Computed values

Experiment gives CdO (Fm-3m) an optical gap of 2.1 eV (mostly optical gaps, may exceed electronic gap). AM05 gives CdO (Fm-3m) a theoretical band gap of 0.0 eV.

DFT-HSE06 predicts that Cs2AgRhF6 (Fm-3m) has a theoretical band gap of 3.7 eV.

DFT (LDA) gives InGa4Al (C2/m) a theoretical band gap of 0.0 eV.

DFT-HSE06 predicts that the (11-20) surface plane of CaCu2Si (R-3m) (film 6.1 angstroms in thickness) has a theoretical band gap of 0.0 eV.

DFT-HSE06 predicts that Ta2Nb2As7P (P1) has a theoretical band gap of 0.0 eV.

DFT-HSE06 predicts that the (001) surface plane of In2Se (C2/m) (film 12.2 angstroms in thickness) has a theoretical band gap of 0.6 eV.

DFT-r2SCAN predicts that a (100) film of Au6AgIn2 (about 9 Å thick) has a theoretical band gap of 0.0 eV.

rev-vdW-DF2 gives an isolated sheet of HfS2Cl2 (C2/m) (2-layer) a theoretical band gap of 1.8 eV.

DFT (LDA) predicts that the (100) surface plane of TiMo6 (Fmmm) (film 6.3 angstroms in thickness) has a theoretical band gap of 0.0 eV.

DFT-HSE06 gives a film, in (100) orientation, of Zr2Ge (approximately 10 Å thick, with Sc on the outermost Zr sites) a theoretical band gap of 0.0 eV.

DFT (LDA) predicts that the (11-20) surface plane of MgCd3ZnTe5 (R3m) (film 6.8 angstroms in thickness) has a theoretical band gap of 1.8 eV.

DFT-r2SCAN predicts that a film, in (0001) orientation, of YbAl2Ge2 (approximately 14 Å thick, with In on the outermost Al sites) (remark: 4f levels left out) has a theoretical band gap of 0.0 eV.